Crystal	Symmetry	Case	Functional	Remark	Result
monoclinic zirconium oxide	P2$_1$/c	vacancy–Ca complex ($\mathrm{V_{O}}$–$\mathrm{Ca_{Zr}}$), charge -1, spin 1/2, on the O site with 3 Zr at a mean 2.09 Å, about C1 symmetry, nucleus: Zr with 7 O at 2.06 to 2.27 Å, 3.4 Å from the atom with the most spin	PBEsol on HSE06 geometries	not checked against measurements	quadrupolar coupling constant of ⁹¹Zr -26.1 MHz
ordered Hf$_{0.5}$Zr$_{0.5}$O$_2$	Pc	Ti–Ga complex ($\mathrm{Ti_{Hf}}$–$\mathrm{Ga_{Hf}}$), polar orthorhombic phase, Hf and Zr in alternate (001) planes, charge 0, spin 1/2, about C1 symmetry, nucleus: Zr with 7 O at 2.03 to 2.29 Å, 3.53 Å from the atom with the most spin	HSE06	not checked against measurements; a lower, rearranged state exists	quadrupolar coupling constant of ⁹¹Zr -29.0 MHz; η$_Q$ 0.71